DFT-PBEsol run on TaVWRu (P4mm) finished: stiffness matrix element C13 = 172.0 GPa, stiffness matrix element C33 = 457.4 GPa, stiffness matrix element C44 = 90.05 GPa, isotropic Poisson ratio (VRH) = 0.322, vL (polycrystal) = 5.340 km s⁻¹, aggregate shear-wave velocity VS = 2.738 km s⁻¹
rVV10 run on S3Se3TiV2 (P3m1, no. 156) finished: stiffness matrix element C13 = 17.20 GPa, stiffness matrix element C33 = 47.52 GPa, stiffness matrix element C44 = 13.92 GPa, largest atomic spin magnetic moment = 0.997 μB, isotropic Poisson ratio (VRH) = 0.238
DFT-PBEsol run on CGe2Pt3Ti3 (I-4m2, no. 119) finished: stiffness matrix element C13 = 162.0 GPa, stiffness matrix element C33 = 198.4 GPa, stiffness matrix element C44 = 50.26 GPa, isotropic Poisson ratio (VRH) = 0.396, vL (polycrystal) = 4.717 km s⁻¹, aggregate shear-wave velocity VS = 1.958 km s⁻¹
DFT-PBEsol run on IrRh2Pt (I-4m2) finished: stiffness matrix element C13 = 232.6 GPa, stiffness matrix element C33 = 491.3 GPa, stiffness matrix element C44 = 205.4 GPa, isotropic Poisson ratio (VRH) = 0.272, vL (polycrystal) = 5.569 km s⁻¹, aggregate shear-wave velocity VS = 3.115 km s⁻¹